glassy InGaZnO4, O atom (bonded to 2 Ga and 1 Zn; 3.40 Å from the defect) at an O vacancy holding one H (charge -1; as H on metal; the missing O was bonded to 2 In, 1 Ga and 1 Zn; nearest metals Zn at 1.6 Å, Ga at 2.2 Å, In at 2.4 Å, Ga at 3.1 Å and In at 3.3 Å) | r²SCAN (remark: such values missed their lab check; a learned potential made the glass; metals trap two of the electrons, and in HSE06 such forms are almost never as stable as charge +1) | ¹⁷O quadrupolar coupling constant C_Q: 3.90 MHz | electric field gradient asymmetry parameter: 0.20